Compound	Case	Theory	Remark	out-of-plane polarization P_2D (positive upward) [pC/m]	Electrostatic potential difference (top vacuum minus bottom vacuum) [V]
α-In<sub>2</sub>Se<sub>3</sub>-like monolayer In<sub>2</sub>S<sub>3</sub>	biaxial strain ε = -1%, relaxation started from a polar configuration, tetrahedrally coordinated metal below and octahedrally coordinated metal above	HSE06 on r2SCAN+rVV10 geometries	not checked against measurements; another form is lower than the polar one	-15.15	-1.711